Calculated properties

| Crystal | Case | Method | Remark | Result |
|---|---|---|---|---|
| Ge(100)-(2×1):H with one H per dimer atom | reaction PH2(tBu) → PH2* + tBu* (PH2(tBu) = (tert-butyl)phosphine), 1.28 nm² surface unit cell, gas-phase pressure of 10 Pa | transition-state theory on optB88-vdW//r2SCAN+rVV10 | r2SCAN+rVV10 missed its lab check on sticking probabilities; a higher saddle may lie on the way; a lower path may exist; with estimated vibrations | base-10 logarithm of the unimolecular rate constant from the adsorbed state in s⁻¹ at 250 °C -18.3 |
| OH-terminated amorphous HfO2 (6.7 OH nm⁻²) | reaction O-[C3H9Si]* + LaCp3 → O-La(C5H5)2* + [C3H9Si]C5H5 (LaCp3 = tris(cyclopentadienyl)lanthanum) at a full inhibitor layer of (dimethylamino)trimethylsilane (bound by SiMe3(NMe2) + H* → SiC3H9* + C2H7N; 2.5 per nm²), less one molecule per cell,, 1.19 nm² surface unit cell, gas-phase pressure of 10 Pa | transition-state theory on HSE06-D3(BJ)//r2SCAN+rVV10 | not checked against measurements; a spectator ligand has slipped on or left its metal; one patch of a glass that a learned potential made; with estimated vibrations | log10 of the net rate per site in s⁻¹ at 150 °C, ignoring competing reactions -18.1; log10 of the net rate per site in s⁻¹ at 250 °C, ignoring competing reactions -13.2; log10 of the net rate per site in s⁻¹ at 350 °C, ignoring competing reactions -11.4 |
| OH-terminated amorphous SiO2 (4.1 OH nm⁻²) | reaction O-H* + Co(iPr-amd)2 → O-Co(iPr-amd)* + HiPr-amd (Co(iPr-amd)2 = bis(N,N'-diisopropylacetamidinato)cobalt) at a full inhibitor layer of (dimethylamino)trimethylsilane (bound by SiMe3(NMe2) + H* → SiC3H9* + C2H7N; 2.8 per nm²), less one molecule per cell,, 1.45 nm² supercell | optB88-vdW//r2SCAN+rVV10 | not checked against measurements; one patch of a glass that a learned potential made; the slab has a lower form | TS energy relative to separated reactants -0.77 eV; ETS − EIS, with the adsorbed state as initial state (IS) 0.44 eV; inhibitor-induced shift in transition-state energy (inhibited minus uninhibited surface, each at its best site) 0.47 eV; reaction energy from the separated reactants to the adsorbed products -1.49 eV; ΔE_rxn (separated reactants → separated products) -0.19 eV |
| clean (111) surface of copper | reaction HfCp2Me2 → HfC11H13* + CH3* (HfCp2Me2 = bis(cyclopentadienyl)dimethylhafnium) at a full inhibitor layer of pyridine (bound by pyridine → C5H4N* + ½ H2; 4.7 per nm²), 1.48 nm² supercell | r2SCAN+rVV10 | not checked against measurements; a structure isn't fully relaxed; a surface atom is drawn up, over an unknown barrier; from a constrained structure, not a true saddle; the inhibitors move aside, over an unknown barrier | TS energy relative to separated reactants 4.57 eV; ETS − EIS, with the adsorbed state as initial state (IS) 5.19 eV; inhibitor-induced shift in transition-state energy (inhibited minus uninhibited surface, each at its best site) 4.90 eV |
| Si(110), with one H on each top Si atom | reaction Si-H* + Hf(MeCp)2Me(OMe) → Si-Hf(MeCp)2Me* + MeOH (Hf(MeCp)2Me(OMe) = methoxo(methyl)bis(methylcyclopentadienyl)hafnium), 1.25 nm² cell | HSE06-D3(BJ)//r2SCAN+rVV10 | r2SCAN+rVV10 missed its lab check on barriers; a lower path may exist; the saddle may be that of another motion | ETS − EIS, with the adsorbed state as initial state (IS) 2.03 eV; TS energy relative to separated reactants 1.31 eV |
| amorphous MoO3 with 4.1 OH per nm² (a model of molybdenum's native oxide) | reaction [C4H12NSi]* + Ru(tmm)(CO)3 → [C4H12NSi]Ru(tmm)(CO)2* + CO (Ru(tmm)(CO)3 = tricarbonyl(trimethylenemethane)ruthenium) at a full inhibitor layer of bis(dimethylamino)dimethylsilane (bound by SiMe2(NMe2)2 + H* → SiC4H12N* + C2H7N; 2.0 per nm²), 1.46 nm² cell | optB88-vdW//r2SCAN+rVV10 | not checked against measurements; one patch of a glass that a learned potential made | reaction energy from the separated reactants to the adsorbed products 0.25 eV; ΔE_rxn (separated reactants → separated products) 0.49 eV |
| bare TiN(100) | inhibitor layer of acetone (bound by acetone → C3H5O* + ½ H2), 1.78 nm² cell | r2SCAN+rVV10 | this method missed its lab check on layers' densities and losses | differential reaction energy per molecule between coverages of 0 and 0.6 nm⁻² -1.38 eV |
| amorphous Si2N2O with surface coverages of 1.7 nm⁻² for NH2, 3.4 nm⁻² for OH and 3.4 nm⁻² for NH | reaction N-H* + Ru(dmbd)(CO)3 → N-Ru(CO)3(dmbd·H)* (Ru(dmbd)(CO)3 = tricarbonyl(2,3-dimethylbutadiene)ruthenium), 1.18 nm² supercell | ωB97M-V//r2SCAN+rVV10 | r2SCAN+rVV10 missed its lab check on barriers; a lower path may exist; its edge-sharing tetrahedra may be unusually reactive; one patch of a glass that a learned potential made; the slab has a lower form | ETS − EIS, with the adsorbed state as initial state (IS) 2.12 eV; TS energy relative to separated reactants 1.22 eV |
| bare W(110) | (cyclopentadienyl)trimethoxohafnium adsorbed on a full inhibitor layer of acetic acid (bound by AcOH → C2H3O2* + ½ H2; 7.4 per nm²), less one molecule per cell,, 1.48 nm² cell | rev-vdW-DF2//r2SCAN+rVV10 | not checked against measurements | molecular adsorption energy (negative if bound) -0.38 eV |
| clean (110) surface of molybdenum | reaction MoF6 → MoF4* + F* + F* at a full inhibitor layer of bis(dimethylamino)dimethylsilane (bound by SiMe2(NMe2)2 → SiC6H17N2* + ½ H2; 2.0 per nm²), less one molecule per cell,, 1.54 nm² surface unit cell, gas-phase pressure of 10 Pa | transition-state theory on r2SCAN+rVV10 | not checked against measurements; an upper limit; with estimated vibrations | log10 of the probability of reaction per gas-surface collision at 400 °C 0.0 |
| clean (0001) surface of cobalt | reaction CoCp(CO)2 → Co(CO)2* + C5H5* (CoCp(CO)2 = dicarbonyl(cyclopentadienyl)cobalt) at a full inhibitor layer of butanethiol (bound by BuSH → C4H9S* + ½ H2; 6.1 per nm²), 1.47 nm² surface unit cell, gas-phase pressure of 10 Pa | transition-state theory on r2SCAN+rVV10 | not checked against measurements; from a constrained structure, not a true saddle; the inhibitors move aside, over an unknown barrier; the top may be a constrained point on the way into the layer; with estimated vibrations | Arrhenius activation energy of the reaction from the adsorbed state at 250 °C 3.63 eV; base-10 logarithm of the unimolecular rate constant from the adsorbed state in s⁻¹ at 250 °C -23.0; log10 of the probability of reaction per gas-surface collision at 250 °C -37.7 |
| hydroxylated rutile SnO2(110) carrying 4.7 terminal OH per nm² and 4.7 bridging OH per nm² | reaction O-[C3H9Si]* + HfCl4 → O-HfCl3* + [C3H9Si]Cl at a full inhibitor layer of (dimethylamino)trimethylsilane (bound by SiMe3(NMe2) + H* → SiC3H9* + C2H7N; 2.3 per nm²), less one molecule per cell,, 1.29 nm² surface unit cell, gas-phase pressure of 10 Pa | transition-state theory on r2SCAN+rVV10 | not checked against measurements; from a constrained structure, not a true saddle; sensitive to the slab's thickness; with estimated vibrations | log₁₀ of the Arrhenius prefactor for the surface reaction starting from the adsorbed state, in s⁻¹, at 250 °C 13.1; base-10 logarithm of the unimolecular rate constant from the adsorbed state in s⁻¹ at 250 °C -11.4 |
| hexagonal La2O3(0001) surface with a hydroxyl density of 10.0 OH/nm² | reaction O-H* + HfCl4 → O-HfCl3* + HCl at a full inhibitor layer of aniline (bound by aniline + OH* → C6H6N* + H2O; 3.3 per nm²), 1.20 nm² supercell | optB88-vdW//r2SCAN+rVV10 | not checked against measurements; from a constrained structure, not a true saddle; the slab has a lower form; the surface has many forms, and lower ones may exist | TS energy relative to separated reactants 0.46 eV; ETS − EIS, with the adsorbed state as initial state (IS) 1.21 eV; inhibitor-induced shift in transition-state energy (inhibited minus uninhibited surface, each at its best site) 2.78 eV |
| amorphous Si3N4 surface with 4.3 NH2 nm⁻² and 4.3 NH nm⁻² | reaction N-H* + Ir(acac)3 → N-Ir(acac)2* + Hacac (Ir(acac)3 = tris(acetylacetonato)iridium), 2.33 nm² surface unit cell, gas-phase pressure of 10 Pa | transition-state theory on rev-vdW-DF2//r2SCAN+rVV10 | this method missed its lab check on sticking probabilities; its edge-sharing tetrahedra may be unusually reactive; one patch of a glass that a learned potential made; the slab has a lower form | log10 of the net rate per site in s⁻¹ at 150 °C, ignoring competing reactions -13.9; log10 of the net rate per site in s⁻¹ at 250 °C, ignoring competing reactions -11.9; log10 of the net rate per site in s⁻¹ at 350 °C, ignoring competing reactions -10.5; log10 of the net rate per site in s⁻¹ at 450 °C, ignoring competing reactions -9.5 |
| clean (111) surface of iridium | HfCl4 adsorbed on a full inhibitor layer of butanethiol (bound by BuSH → C4H9S* + ½ H2; 5.7 per nm²), 1.59 nm² supercell | optB88-vdW//r2SCAN+rVV10 | not checked against measurements | molecular adsorption energy (negative if bound) -0.39 eV |
| hydroxylated wurtzite ZnO(0001) (5.6 bridging OH/nm²) | reaction [C4H9S]* + HfCl4 → Cl* + [C4H9S]HfCl3* at a full inhibitor layer of butanethiol (bound by BuSH + OH* → C4H9S* + H2O; 5.5 per nm²), 1.44 nm² surface unit cell, gas-phase pressure of 10 Pa | transition-state theory on optB88-vdW//r2SCAN+rVV10 | not checked against measurements; from a constrained structure, not a true saddle; in the adsorbed product the ligand only bridges to the surface; other bonds change too; the polar slab has an unscreened field; the top may be a constrained point on the way into the layer; the top of the way in, as none of the reaction's own was located; with estimated vibrations | common logarithm of the rate coefficient for the reverse process (per second) at 250 °C 1.2 |
| amorphous WO3 with 4.1 × 10¹⁴ OH/cm² (model of W native oxide) | reaction C2H5O* + H2 → EtOH + H* at a full inhibitor layer of ethanol (bound by EtOH + OH* → C2H5O* + H2O; 3.4 per nm²), 1.46 nm² supercell | r2SCAN+rVV10 | one patch of a glass that a learned potential made | dTS(H–O) of the bond formed in the reaction 1.30 Å; dTS(H–W) of the bond formed in the reaction 1.84 Å; H-H separation in the transition state, bond broken in the reaction 0.94 Å; dTS(O–W) of the bond cleaved in the reaction 2.08 Å; lower bound on the imaginary frequency along the reaction coordinate at the transition state 1029 cm-1; zero-point energy difference between the transition state and the separated reactants 0.14 eV |
| bare cubic TaN(100), distorted | reaction Ta(NMe2)5 → Ta(NMe2)4* + NMe2* (Ta(NMe2)5 = pentakis(dimethylamido)tantalum) at a full inhibitor layer of bis(dimethylamino)dimethylsilane (bound by SiMe2(NMe2)2 → SiC4H12N* + C2H6N*; 1.3 per nm²), less one molecule per cell,, 1.54 nm² cell | rev-vdW-DF2//r2SCAN+rVV10 | not checked against measurements; its electronic state is in doubt; the ideal slab's distortion is peculiar to this cell | reaction energy from the separated reactants to the adsorbed products -1.45 eV |
| Ru(0001), with a full layer of H in fcc hollows | methoxo(methyl)bis(methylcyclopentadienyl)hafnium adsorbed, 1.01 nm² cell | r2SCAN+rVV10 | crowded by its periodic images | change in the cell's dipole moment on adsorption (positive if its positive end points outward) 0.34 e Å; change in work function upon adsorption -0.61 eV; zero-point correction to the adsorption energy, ΔE_ZPE 0.00 eV; ΔS_ads (harmonic, 250 °C, 1 bar) -206 J/(mol K) |
| AlN(0001), with NH2 on three in four of the top Al atoms and NH3 on the rest, carrying the product of N-H* + MoO2(acac)2 → N-MoO(OH)(acac)2* | reaction MoO(OH)(acac)2* + H2 → MoHO(acac)2* + H2O, 1.00 nm² cell | r2SCAN+rVV10 | the polar slab has an unscreened field; the precursor's own reaction is doubtful; the reference surface relaxed to a lower form | dTS(H–O) of the bond formed in the reaction 1.32 Å; dTS(Mo–H) of the bond formed in the reaction 2.03 Å; H-H separation in the transition state, bond broken in the reaction 0.91 Å; lower bound on the imaginary frequency along the reaction coordinate at the transition state 857 cm-1 |
| clean (111) surface of platinum | reaction MoCl5 → MoCl4* + Cl* at a full inhibitor layer of butylphosphonic acid (bound by BuPO3H2 → PC4H10O3* + ½ H2; 4.8 per nm²), less one molecule per cell,, 1.67 nm² supercell | r2SCAN+rVV10 | the reference layer relaxed to a lower form | reacting Mo-Cl distance at the transition state 2.68 Å; reacting Cl-Pt distance at the transition state 2.63 Å |
| GaN(0001), with OH on three in four of the top Ga atoms and H2O on the rest | reaction MoF6 → MoF5* + F*, 1.05 nm² cell, gas at 10 Pa | transition-state theory on r2SCAN+rVV10 | this method missed its lab check on sticking probabilities; includes a surface proton's move; other bonds change too; the polar slab has an unscreened field; the saddle may be that of another motion; the slab has a lower form; with estimated vibrations | log₁₀ of the Arrhenius prefactor for the surface reaction starting from the adsorbed state, in s⁻¹, at 250 °C 13.8; base-10 logarithm of the unimolecular rate constant from the adsorbed state in s⁻¹ at 250 °C 1.3 |
| OH-terminated amorphous Al2O3 (7.2 OH nm⁻²) | reaction [C6H6N]* + InMe3 → Me* + [C6H6N]InMe2 (InMe3 = trimethylindium) at a full inhibitor layer of aniline (bound by aniline + OH* → C6H6N* + H2O; 4.5 per nm²), 1.11 nm² surface unit cell, gas-phase pressure of 10 Pa | transition-state theory on rev-vdW-DF2//r2SCAN+rVV10 | not checked against measurements; one patch of a glass that a learned potential made; the slab has a lower form; with estimated vibrations | log10 of the net rate per site in s⁻¹ at 150 °C, ignoring competing reactions -25.5; log10 of the net rate per site in s⁻¹ at 250 °C, ignoring competing reactions -21.3; log10 of the net rate per site in s⁻¹ at 350 °C, ignoring competing reactions -18.4 |
| wurtzite CoO(0001) with 5.7 bridging OH per nm² (a model of cobalt's native oxide) | tricarbonyl(trimethylenemethane)ruthenium adsorbed on a full inhibitor layer of aniline (bound by aniline + OH* → C6H6N* + H2O; 3.6 per nm²), less one molecule per cell,, 1.40 nm² cell, gas at 10 Pa | transition-state theory on HSE06-D3(BJ)//r2SCAN+rVV10 | not checked against measurements; with estimated vibrations | log10 of the equilibrium fractional coverage by the intact molecule at 250 °C, ignoring reactions -7.3 |